Calculations on the Ir₂USi₂(100) surface [P4/nmm] (6.1 Å thick film) with PBEsol+SOC (remark: not the ground state) yield a surface formation energy of 2.20 J m⁻². With DFT-PBEsol, we obtain for the (010) surface of KNaTl2O2 [Cm] (7.1 Å film) a surface formation energy of 0.28 J m⁻². With CHGNet 0.3.0 (machine-learned potential), we obtain for the Fe₅Ta₄Sc(101) surface [P4/mmm] (8.9 Å thick film) a surface formation energy of 1.70 J m⁻². Calculations on the InK₄Br₅(001) surface [I4/m] (13.1 Å thick film) with MACE-MPA-0 (machine-learned potential) yield a surface formation energy of 0.09 J m⁻². Calculations on the (110) surface of Al2SiTe [I-42d] (18.9 Å film) with HISS (remark: doubtful: it includes the strain energy of another functional's geometry) yield a surface formation energy of 0.78 J m⁻². With DFT (LDA), we obtain for the AgPd₂Hf(110) surface [P4/mmm] (7.2 Å thick film) (remark: doubtful: it includes the strain energy of another functional's geometry) a surface formation energy of 1.79 J m⁻². With DFT-PBEsol, we obtain for the yttrium selenide fluoride(101) surface [P4/nmm] (10.1 Å thick film) a surface formation energy of 0.90 J m⁻². Calculations on the (110) surface of BeGeN2 [I-42d] (4.4 Å film) with r2SCAN+SOC (remark: doubtful: it includes the strain energy of another functional's geometry) yield a surface formation energy of 2.43 J m⁻². With DFT-PBEsol, we obtain for the AlPt₆Ba₂P(112̄0) surface [R3̄m] (13.1 Å thick film) a surface formation energy of 1.14 J m⁻². Calculations on the (101) surface of ZrGeO4 [I41/a] (4.4 Å film) with DFT-PBEsol yield a surface formation energy of 1.18 J m⁻². With MS0, we obtain for the (110) surface of BaAu2Al3 [C2/m] (12.5 Å film) (remark: doubtful: it includes the strain energy of another functional's geometry) a surface formation energy of 0.97 J m⁻². Calculations on the IrMn₃(111) surface [Pm3̄m] (6.2 Å thick film) with DFT-r2SCAN (remark: doubtful) yield a surface formation energy of 1.55 J m⁻². Calculations on the In₆La₅Sr(001) surface [Immm] (8.3 Å thick film) with MACE-MPA-0 (machine-learned potential) yield a surface formation energy of 0.68 J m⁻². Calculations on the (010) surface of BaMgO2 [Pnma] (8.7 Å film) with MACE-MPA-0 (machine-learned potential) yield a surface formation energy of 1.03 J m⁻². With PET-OMat-S (machine-learned potential), we obtain for the Cu₃Pd₂Y₂(100) surface [C2/m] (8.9 Å thick film) a surface formation energy of 1.15 J m⁻². With DFT-HSE06, we obtain for the (110) surface of Zr5Ru4Cu [P4/mmm] (4.6 Å film) (remark: doubtful: it includes the strain energy of another functional's geometry) a surface formation energy of 2.00 J m⁻². With DFT-r2SCAN, we obtain for the AlIn₂NP₂(010) surface [Imm2] (3.9 Å thick film) a surface formation energy of 0.69 J m⁻². Calculations on the VCaAs₂O₈(100) surface [C2/m] (12.0 Å thick film) with DFT-r2SCAN (remark: doubtful: it includes the strain energy of another functional's geometry) yield a surface formation energy of 0.95 J m⁻². With DFT-HSE06, we obtain for the InLiF₃(110) surface [P1̄] (8.8 Å thick film) (remark: doubtful: it includes the strain energy of another functional's geometry) a surface formation energy of 0.96 J m⁻². Calculations on the Al₂IrHf(010) surface [Cmcm] (9.6 Å thick film) with DFT-HSE06 (remark: doubtful: it includes the strain energy of another functional's geometry) yield a surface formation energy of 2.03 J m⁻². With PET-MAD-S 1.6 (machine-learned potential), we obtain for the (001) surface of Ti3Zn2N [P4132] (6.8 Å film) a surface formation energy of 2.39 J m⁻². With MACE-MPA-0 (machine-learned potential), we obtain for the (110) surface of BaHg2 [Imma] (8.6 Å film) a surface formation energy of 0.41 J m⁻². With DFT-HSE06, we obtain for the GaZr₃N(110) surface [Cmcm] (12.9 Å thick film) (remark: doubtful: it includes the strain energy of another functional's geometry) a surface formation energy of 2.22 J m⁻². Calculations on the Ir₈Fe₃(100) surface [C2/m] (8.1 Å thick film) with DFT-HSE06 (remark: doubtful: it includes the strain energy of another functional's geometry) yield a surface formation energy of 3.19 J m⁻². Calculations on the (100) surface of CePd2Si2 [I4/mmm] (4.1 Å film) with HISS (remark: doubtful: it includes the strain energy of another functional's geometry) yield a surface formation energy of 1.53 J m⁻². With r2SCAN-L, we obtain for the (110) surface of RuNi4Ga5 [P4/mmm] (4.2 Å film) (remark: doubtful: it includes the strain energy of another functional's geometry) a surface formation energy of 1.21 J m⁻². Calculations on the (010) surface of Pb3SSe2 [P21/m] (8.5 Å film) with optPBE-vdW yield a surface formation energy of 0.41 J m⁻². Calculations on the Cu₂Y₂O₅(100) surface [C2/m] (22.9 Å thick film) with DFT-PBEsol yield a surface formation energy of 0.71 J m⁻². Calculations on the Ni₃PtFe₄(112̄0) surface [R3m] (6.4 Å thick film) with DFT-PBEsol yield a surface formation energy of 2.41 J m⁻². With r2SCAN+SOC, we obtain for the Ir₄Sc₅Mg(110) surface [P4/mmm] (8.9 Å thick film) (remark: doubtful: it includes the strain energy of another functional's geometry) a surface formation energy of 1.71 J m⁻². Calculations on the Au₂Nb(101̄0) surface [P6/mmm] (4.0 Å thick film) with DFT (LDA) (remark: doubtful: it includes the strain energy of another functional's geometry) yield a surface formation energy of 2.18 J m⁻². With HSE12s, we obtain for the (110) surface of Sc2HfGa [P4/mmm] (4.5 Å film) (remark: doubtful: it includes the strain energy of another functional's geometry) a surface formation energy of 1.31 J m⁻².